Computed values

Crystal & Space group & Theory & vib. free energy (50 K) [meV per atom] & vib. free energy (100 K) [meV per atom] & vib. free energy (200 K) [meV per atom] & vib. free energy (298 K) [meV per atom] & vib. free energy (600 K) [meV per atom] & vib. free energy (1000 K) [meV per atom] \\
\hline
BaV(PO4)2 & C2/m, #12 & r2SCAN+U & 88 & 87 & 78 & 63 & -14 & -169 \\
CuAlSnSe4 & I-4, #82 & r2SCAN+rVV10 & 30 & 25 & 3 & -29 & -171 & -419 \\
CuMgP4O12 & C2/c, #15 & r2SCAN & 98 & 97 & 90 & 77 & 8 & -135 \\
MgMoO4 & Cmcm & r2SCAN & 75 & 74 & 66 & 50 & -32 & -194 \\
Zr2Ni2GaBi & I-42d, #122 & r2SCAN & 31 & 28 & 11 & -18 & -148 & -380 \\
LiHoGe & P-62m, #189 & r2SCAN & 37 & 33 & 16 & -12 & -140 & -367 \\
MgCdTe2 & I-42d, #122 & r2SCAN+rVV10 & 23 & 15 & -12 & -51 & -214 & -490 \\
LiMnSb & P4/nmm, #129 & r2SCAN & 32 & 28 & 9 & -20 & -154 & -390 \\